Computed values

AgMnSeI in Cc was studied in a study of an altermagnet's splitting in HSE06 (with r2SCAN's k-mesh correction) (remark: from a coarse k-mesh), where its mean altermagnetic splitting in HSE06 equals 0.082 eV.

Ca$_2$LuRuO$_6$ in P2$_1$/c was studied in a study of an altermagnet's splitting in HSE06 (with r2SCAN's k-mesh correction) (remark: from a coarse k-mesh), where its mean altermagnetic splitting in HSE06 equals 0.041 eV.

CrNbTcO$_6$ in P4$_2$nm was studied in a test of r2SCAN+U's magnetic order (no splitting calculated), where its mean altermagnetic splitting in HSE06 equals 0.000 eV.

Within a study of an altermagnet's splitting in HSE06 (with r2SCAN's k-mesh correction), Sr2MnInO5 in Ima2 (remark: from a coarse k-mesh) is found to have a mean altermagnetic splitting in HSE06 of 0.020 eV.

MnFeSiN$_3$ in Cc was studied in a study of an altermagnet's splitting in HSE06 (with r2SCAN's k-mesh correction) (remark: from a coarse k-mesh), where its mean altermagnetic splitting in HSE06 equals 0.059 eV.

rubidium nickel tribromide in P6$_3$/mmc was studied in a test of r2SCAN+U+rVV10's magnetic order (no splitting calculated), where its mean altermagnetic splitting in HSE06 equals 0.000 eV.

cobalt trifluoride in C222$_1$ was studied in a study of an altermagnet's splitting in HSE06 (with r2SCAN+U's k-mesh correction), where its mean altermagnetic splitting in HSE06 equals 0.044 eV.

Within a test of r2SCAN's magnetic order (no splitting calculated), copper germanate in P2$_1$/c is found to have a mean altermagnetic splitting in HSE06 of 0.000 eV.

Tl2Cu2MgO4 in I4/mmm was studied in a study of an altermagnet's splitting in HSE06 (with r2SCAN+rVV10's k-mesh correction) (remark: from a coarse k-mesh), where its mean altermagnetic splitting in HSE06 equals 0.012 eV.

NiFeOF$_3$ in P$\bar{4}$2$_1$m was studied in a study of an altermagnet's splitting in HSE06 (with r2SCAN+U's k-mesh correction) (remark: from a coarse k-mesh), where its mean altermagnetic splitting in HSE06 equals 0.063 eV.

Within a study of an altermagnet's splitting in HSE06 (with r2SCAN+U's k-mesh correction), TlNiPO$_4$ in Pna2$_1$ (remark: from a coarse k-mesh) is found to have a mean altermagnetic splitting in HSE06 of 0.010 eV.

Within DFT-HSE06, MnScO$_2$F in Cc is found to have a mean altermagnetic splitting in HSE06 of 0.051 eV.

Within a study of an altermagnet's splitting in HSE06 (with r2SCAN+rVV10's k-mesh correction), RbAgScF$_6$ in Imma is found to have a mean altermagnetic splitting in HSE06 of 0.043 eV.

AgNiF$_4$ in P2$_1$/c was studied in a test of r2SCAN's magnetic order (no splitting calculated), where its mean altermagnetic splitting in HSE06 equals 0.000 eV.

Ba2ScWO6 in R-3m was studied in a test of r2SCAN+U's magnetic order (no splitting calculated), where its mean altermagnetic splitting in HSE06 equals 0.000 eV.

CrTcI$_6$ in P4$_2$/m was studied in a test of r2SCAN+rVV10's magnetic order (no splitting calculated), where its mean altermagnetic splitting in HSE06 equals 0.000 eV.